Calculated properties

Formula & Case & Method & Remark & Electric quadrupole coupling constant C_Q of the O-17 nucleus [MHz] \\
\hline
non-crystalline In–Ga–Zn oxide with [In]:[Ga]:[Zn] = 3:1:2 & O atom (bonded to 4 In; 2.68 Å from the defect) at an O vacancy (charge 0; the missing O was bonded to 4 In; nearest metals In at 1.7 Å, In at 2.1 Å, In at 2.2 Å, In at 2.4 Å and Ga at 3.4 Å) & LAK on r2SCAN geometries & such values missed their lab check; a learned potential made the glass; includes a lasting rearrangement of the glass & -3.07 \\
am-In2O3 & O atom (bonded to 3 In; 3.19 Å from the defect) at interstitial H (charge -1; as a hydroxyl; nearest metals In at 2.7 Å, In at 2.8 Å, In at 2.9 Å, In at 3.0 Å and In at 3.1 Å) & HSE06 on r2SCAN geometries & such values missed their lab check; a learned potential made the glass; it may ionize in a larger cell; metals trap two of the electrons, and in HSE06 such forms are almost never as stable as charge +1 & 3.40 \\